DFT results

Task: estimate the LAK result for Tl2SBr2Cl4 in I4/mmm, no. 139.
Answer: V/N 28.3 Å3/atom

Task: estimate the r2SCAN+D3(BJ)+SOC result for CdI2-type VI2 in P-3m1.
Answer: computed energy gap 1.90 eV

Q: What does HSE06 give for Al2Ni3Ca in P6/mmm, no. 191?
A: The ΔH_f is -0.50 eV atom⁻¹.

Q: What does rVV10 give for GeSbSe3 in R-3, no. 148 (+1% uniaxial strain along [1-100])?
A: The lowest ω_opt(Γ) (< 0 if imaginary) is 35.11 cm-1.

Q: What does r2SCAN give for NiAs-type AlP in P63/mmc (at 8 GPa)?
A: The V/N is 15.0 Å3/atom.

Q: What does OFR2 give for Pb5SnPt6 in R32, no. 155 (-0.75% biaxial strain in the (0001) plane)?
A: The near-Fermi-level density of states (DOS, window half-width ≈ 0.4 eV) is 0.441 states/eV per atom, the strain energy per atom is 1.691 meV/atom and the average in-plane stress (σ_xx + σ_yy)/2 (tensile > 0) is -1.587 GPa.

Task: estimate the PBEsol result for Ba3MoS6 in C2/m.
Answer: mean radius of the first coordination shell around the sulfur site 2.382 angstrom

Task: estimate the r2SCAN+D3(BJ) result for TiZrHfTeSe5 in P1, no. 1.
Answer: lowest ω_opt(Γ) (< 0 if imaginary) 61.07 cm-1